Computed values

When Bi substituting for Se (site 1 of 3) in NbWSSe3 (P3m1) (1 in 12) is calculated with optB88-vdW (remark: doubtful: it includes the strain energy of another functional's geometry), the substitution energy is 1.8 eV.
When a Ge-on-In substitution (Ge_In) in WZ indium phosphide (1-in-18 replacement) is calculated with DFT (PBE) (remark: doubtful), the substitution energy is 1.0 eV.
We ran PET-OMat-S (machine-learned potential) on a Cu-on-Mg substitution (Cu_Mg) in MgAg3 (I4/mmm) (1-in-8 replacement) and found that its substitution energy is 1.0 eV.
When a N-on-O substitution (N_O) in Sc2O3 (scandium oxide) (R-3c) (1-in-24 replacement) is calculated with SevenNet-0 (machine-learned potential), the substitution energy is 5.1 eV.
We ran PET-OMAD-S (machine-learned potential) on an As-on-Se substitution (As_Se) in pyrite-type palladium diselenide (1-in-16 replacement) and found that its substitution energy is -0.2 eV.
When a Hf-on-Sc substitution (Hf_Sc) (site 1 of 2) in ordered Sc0.5Al0.5N (P-3m1) (1-in-12 replacement) is calculated with PET-OMat-S (machine-learned potential), the substitution energy is -0.1 eV.
When V substituting for Nb in NbSnS4 (P3m1) (1 in 4) is calculated with DFT (PBE) (remark: doubtful: it includes the strain energy of another functional's geometry), the substitution energy is 0.5 eV.
When a Pb-on-Li substitution (Pb_Li) in NaLiNb2O6 (R3) (1-in-4 replacement) is calculated with DFT (PBE) (remark: doubtful), the substitution energy is 3.1 eV.
We ran DFT (PBE) on a C-on-N substitution (C_N) (next to 6 Sc) in ordered Sc0.75In0.25N (P4/mmm) (1-in-16 replacement) and found that its substitution energy is 3.7 eV.
We ran SevenNet-0 (machine-learned potential) on a S-on-N substitution (S_N) (next to 1 In, 4 Sc and 1 Y) in YSc2InN4 (I4/mmm) (1-in-16 replacement) and found that its substitution energy is 0.4 eV.
When Bi substituting for Si (site 3 of 5) in SiC (P3m1) (1 in 20) is calculated with PET-OMAD-S (machine-learned potential), the substitution energy is 5.4 eV.
We ran DFT (PBE) on a Hg-on-Cd substitution (Hg_Cd) in cubic perovskite cesium cadmium fluoride (1-in-8 replacement) (remark: doubtful) and found that its substitution energy is 2.2 eV.